Computed values

When W3Al(110) surface [Fm-3m] is calculated with DFT (r2SCAN), the work function is 4.80 eV.

We ran DFT-PBEsol on the (001) surface of Cs3Ag2 [C2/m] and found that its work function is 2.10 eV.

We ran DFT (r2SCAN) on the (118) facet of TiAl3 (titanium trialuminide) [I4/mmm] and found that its work function is 4.28 eV.

When the (001) surface of Ti4N3 [C2/m] is calculated with DFT (r2SCAN), the work function is 3.40 eV.

We ran DFT (r2SCAN) on ordered Hf0.75Zr0.25N(10-10) surface [P63/mmc] and found that its work function is 2.78 eV.

We ran r2SCAN+rVV10 on Hf2ReH(001) surface [Immm] and found that its work function is 4.09 eV.

We ran DFT (r2SCAN) on Sc2ZrN3(10-12) surface [P-3m1] and found that its work function is 2.14 eV.

We ran DFT (r2SCAN) on Be6B2S(011) surface [Immm] and found that its work function is 4.42 eV.

When the (10-10) surface of Mo2Tc [P-3m1] is calculated with r2SCAN+rVV10, the work function is 4.34 eV.

When NaAgSe2(10-1) surface [C2/m] is calculated with r2SCAN+rVV10, the work function is 5.46 eV.

We ran r2SCAN+rVV10 on the (0001) surface of YbBe2P2 [P-3m1] and found that its work function is 4.23 eV.

We ran DFT (r2SCAN) on MgHfAgB3(0001) surface [P-3m1] and found that its work function is 3.90 eV.

We ran DFT (r2SCAN) on Ni4SiB(102) surface [P4/nbm] (no spin) and found that its work function is 4.86 eV.

We ran DFT (r2SCAN) on KBa2Bi2O7(100) surface [I4/mmm] and found that its work function is 3.62 eV.

Experimentally, Ga (Cmce) has a work function of 4.28 eV (clean surface in vacuum). We ran DFT-PBEsol on the (100) surface of Ga [Pnnm] and found that its work function is 4.09 eV.

When LiRh2Ga3(01-11) surface [P-3m1] is calculated with DFT-PBEsol, the work function is 3.96 eV.

We ran DFT (r2SCAN) on Mg2Au(111) surface [P4/nmm] and found that its work function is 3.96 eV.

We ran r2SCAN+rVV10 on the (01-15) surface of LiSc3S4 [R-3m] and found that its work function is 3.20 eV.

When Zr4S5(31-2) surface [C2/m] is calculated with DFT (r2SCAN), the work function is 3.48 eV.

We ran DFT (r2SCAN) on Ba3PbO(20-21) surface [P63/mmc] and found that its work function is 2.39 eV.

We ran DFT (r2SCAN) on Mg2PbN(061) surface [Cmcm] and found that its work function is 3.49 eV.

We ran DFT (r2SCAN) on Ta5Ga3C(11-20) surface [P63/mcm] and found that its work function is 4.73 eV.

When Y2TaC2(01-13) surface [P-3m1] is calculated with r2SCAN+D4, the work function is 3.30 eV.

We ran DFT (r2SCAN) on LuHfB4(0001) surface [P6/mmm] and found that its work function is 3.22 eV.